Ca2Pt4ZnSn3 in C222, substitutional indium on the tin site (4-fold site), site fraction 1/9
functional: DFT (PBEsol)
remark: doubtful: the cells may differ in a second way, such as a distortion that only some of them made, so their differences needn't come from the stated change
change in volume per atom: -0.728 %

Ca2AuN in Cmcm, substitutional bismuth on the gold site, 25% Bi substitution
functional: DFT (r2SCAN)
change in volume per atom: 3.918 %

Pd2Cu3Ga8 in Cmmm, substitutional zinc on the gallium site (next to 4 Cu, 4 Ga and 2 Pd), site fraction 1/16
functional: DFT (r2SCAN)
change in volume per atom: -0.415 %

RbNa2TaSe4 in I-42m, substitutional arsenic on the selenium site, site fraction 1/16
functional: DFT (PBEsol)
remark: doubtful: the cells may differ in a second way, such as a distortion that only some of them made, so their differences needn't come from the stated change
change in volume per atom: -1.486 %

GaAl3N2P2 in P3m1, substitutional boron on the gallium site, site fraction 1/4
functional: DFT (r2SCAN)
change in volume per atom: 4.470 %

HfGe3Si2N8 in C2/m, substitutional arsenic on the nitrogen site (next to 1 Ge, 1 Hf and 2 Si), site fraction 1/16
functional: DFT (r2SCAN)
change in volume per atom: 9.219 %

bcc elemental sodium, substitutional bismuth, site fraction 1/32
functional: DFT (r2SCAN)
remark: doubtful
change in volume per atom: -3.312 %

Zn12In in I4/mmm, substitutional gallium on the zinc site (site 3 of 3), 4.17% Ga substitution
functional: DFT (r2SCAN)
change in volume per atom: 1.311 %

Zr2Ti2VN5 in R-3m, substitutional hafnium on the zirconium site, site fraction 1/8
functional: DFT (r2SCAN)
remark: doubtful: the cells may differ in a second way, such as a distortion that only some of them made, so their differences needn't come from the stated change
change in volume per atom: -0.050 %

elemental chromium in Pm-3n, substitutional magnesium (12-fold site), 12.5% Mg substitution
functional: DFT (r2SCAN)
remark: doubtful
change in volume per atom: 6.298 %

KHTe in P1, substitutional selenium on the tellurium site (3-fold site), 16.7% Se substitution
functional: DFT (PBEsol)
remark: doubtful: differences from other cells or methods may come from unequal k-meshes, smearings or other settings
change in volume per atom: -4.260 %

Cr3PtN in R-3m, O substituting for N, 1 in 7
functional: DFT (r2SCAN)
remark: doubtful
change in volume per atom: 9.338 %

Ti4Pd5Zn in P4/mmm, substitutional nickel on the palladium site (site 3 of 3), site fraction 1/20
functional: DFT (r2SCAN)
remark: doubtful: the cells may be in different spin or electronic states, so their differences needn't come from the stated change
change in volume per atom: -0.059 %

α-V2O5 in Pmmn, Ga substituting for V, 1 in 8
functional: DFT (r2SCAN)
remark: doubtful: two programs disagree under PBEsol
change in volume per atom: -1.149 %

MoRuCoAl9 in R3, substitutional gold on the cobalt site, site fraction 1/4
functional: DFT (r2SCAN)
remark: doubtful: the cells may differ in a second way, such as a distortion that only some of them made, so their differences needn't come from the stated change
change in volume per atom: 1.526 %

In6AsSb5 in P4mm, substitutional tin on the indium site (next to 2 In and 8 Sb), site fraction 1/12
functional: DFT (r2SCAN)
change in volume per atom: -3.287 %